DFT results

wurtzite AlN with a Sc cation site fraction of 25% and every dopant column along c fully occupied (relaxed lattice, Al36Sc12N48 simulation cell, single ferroelectric domain) was studied in hybrid DFT (HSE06), where its piezoelectric modulus e33 equals 2.23 C/m2, its piezoelectric modulus e31 equals -0.71 C/m2, its piezoelectric modulus e15 equals -0.27 C/m2 and its e31,eff of a substrate-clamped thin film equals -1.81 C/m2.

Within DFT (r2SCAN), an O vacancy holding one H in amorphous Ga-Zn oxide (Ga:Zn = 5:1) (charge 0, with H bonded to Ga at 1.54 Å, Zn at 2.23 Å, and 2.63 Å from the nearest O) (remark: a learned potential made the glass) is found to have a Q_B(H) of -0.37 e.

Within RPBE//rev-vdW-DF2, N(CH3)2 overlayer on TiN(100) with both N and Ti exposed (slab cell with a surface area of 1.07 nm²) (remark: not checked against measurements; the surface itself rearranges; a forced packing, past saturation) is found to have an average formation energy per adsorbate at a coverage of 7.5 nm⁻², relative to gas-phase CH4, NH3 and H2 of 4.36 eV.

the intermediate in the aqueous cleavage of the Hf-O bond of Hf(OH)3-OHf(OH)3 (a cluster model of HfO2) by HF with H3O⁺ (3 further explicit waters, etchant at 1 mol/L, its parts already together, a path on which the metal first binds the new group; at this point: with the bond whole and a new group other than water on the metal) was studied in B3LYP-D4/C-PCM, where its interatomic distance r(Hf-O) for the bond to the departing group equals 2.176 Å, its new Hf–F bond length equals 1.993 Å and its ∠(new ligand–central atom–leaving group) equals 89 degrees.

The etch step (*O)2SiF(OH) + HF(g) + H2O(g) → (*O)2SiF2 + H2O(g) + H2O(g) (HF replacing OH, with H2O as the proton's relay) on a-SiO2 surface, OH coverage 4.1 nm⁻² (initial bond lengths at one Si site: Si–F 1.59 Å, Si–O 1.59, 1.61, 1.63 Å, cell area 1.45 nm²) was studied in RPBE//r2SCAN+rVV10 (remark: not checked against measurements; one patch of a glass that a learned potential made; one site of one small amorphous model; the reference surface relaxed to a lower form; the surface is metastable, as it has a lower form), where its total binding energy of the two co-adsorbed molecules before reaction (negative if bound) equals -0.53 eV and its overall reaction energy, separated reactants to separated products equals -0.17 eV.

Hf(NMe2)4 adsorbed on bare monoclinic HfO2(001) (intact molecule, surface coverage 0.95 nm^-2) was studied in r2SCAN+rVV10 (remark: partly dissociated, with a bond stretched by over 18%; the clean slab may have lower forms), where its minimum N-Hf distance between adsorbate N and surface Hf equals 2.15 Å, its minimum Hf-O distance between adsorbate Hf and surface O equals 2.17 Å, its maximum change in Hf–N bond length upon adsorption equals 0.381 Å, its maximum change in C–N bond length upon adsorption equals 0.043 Å and its maximum change in C–H bond length upon adsorption equals -0.014 Å.

Within DFT (r2SCAN), an extra Na atom in organosilicate glass (SiCOH) with two methyl groups to three Si (Fermi level at mid-gap) (remark: not checked against measurements; the glass is a bond-switching model) is found to have a minimum-energy charge state q of 1 e.

near-interfacial V_O defect with one H atom added, a-SiO2 on a-InGaZnO4 (in the amorphous SiO2, 0.3 Å away from interface 1) was studied in hybrid DFT (HSE06) (remark: one site in one model; the passivant doesn't stay bonded at the defect; its depth differs with its charge; this method missed its lab check), where its (+3/+1) charge transition level above the VBM of amorphous InGaZnO4 equals 2.11 eV.

A Ga atom (bonded to 4 O at 1.81 to 1.91 Å) (the 2nd highest in coupling of 3 such) in InGaZnO4 (amorphous, low density, 4.75 g/cm³) (sample 6, generated by quenching, no defect introduced) was studied in DFT (r2SCAN) (remark: such values missed their lab check; a learned potential made the glass; the sign means little, as η is near 1), where its ⁷¹Ga quadrupolar coupling constant C_Q equals 14.7 MHz and its EFG asymmetry parameter η equals 1.

Within r2SCAN-D4//ωB97X-D3(BJ), the gas-phase dissociation Co(CO)(NO)(NCMe) → Co(CO)(NCMe) + NO (NCMe: acetonitrile) (remark: not checked against measurements; the double hybrid and the other functionals disagree) is found to have a bond dissociation energy (BDE) at 0 K of 2.18 eV.

Within ωB97M-V//ωB97X-D3(BJ), the gas-phase reaction Ru(C2H5)Cp(CO)2 + cyclo[NHSiH2NHSiH2] → Ru(NHSiH2NHSiH2CH2CH3)Cp(CO)2 (second reactant: a molecular model of a silazane ring of two Si; surface modeled: silicon nitride) is found to have a ratio of the Eckart tunneling-corrected to the uncorrected rate constant for the highest TS at 100 °C of 1, a ratio of the Eckart tunneling-corrected to the uncorrected rate constant for the highest TS at 200 °C of 1, a ratio of the Eckart tunneling-corrected to the uncorrected rate constant for the highest TS at 300 °C of 1 and a ratio of the Eckart tunneling-corrected to the uncorrected rate constant for the highest TS at 400 °C of 1.

gaseous Ga(tBu)3 (name: tris(tert-butyl)gallium) was studied in B2GP-PLYP-D3(BJ)//ωB97X-D3(BJ), where its vertical ionization energy equals 7.95 eV.